First-principles data

crystal	symmetry	system	functional	onset of strong absorption (10 per μm) [eV]	reflectance at 589 nm [%]	refractive index at 589 nm	extinction coefficient at 589 nm	refractive index at 193 nm	extinction coefficient at 193 nm	experiment
MgB2GeO6	R-3, #148	pressure: 8 GPa	r2SCAN+rVV10	6.950	7.771	1.773	0.000	2.045	0.072	-
BaSrLaBiO6	Cm	-	r²SCAN	3.233	14.26	2.213	0.000	2.916	0.822	-
Be2Si2NAs3	C2, #5	-	PBEsol	2.150	38.15	4.185	0.424	1.712	2.644	-
ordered Mg0.5Cd0.5PbO2	Pmm2, #25	-	r2SCAN+D3(BJ)	2.390	22.55	2.808	0.012	1.876	1.364	-
SrCuSeF	P4/nmm, #129	(001) biaxial strain, ε = -0.75%	HLE17	3.447	16.72	2.384	0.000	2.023	1.109	-
LiSeAsS	Cm, #8	(100) biaxial strain, ε = +1%	r²SCAN	0.851	37.99	3.109	1.780	2.161	1.476	-
Al3B3N3SbP2	P31m	+0.75% biaxial strain in the (0001) plane	GW (G₀W₀@HSE06)	3.681	22.68	2.818	0.032	2.629	1.744	-
MgSiO3 post-perovskite	Cmcm, #63	-	HSE06	8.447	6.846	1.709	0.000	1.845	0.000	MgSiO3 (clinoenstatite): refractive index 1.654 (at 589 nm, single value for biaxial crystal)